DFT results

Compound, Symmetry, Theory, Compression modulus [GPa]
Sr2IrSi3, No. 69, r2SCAN, 69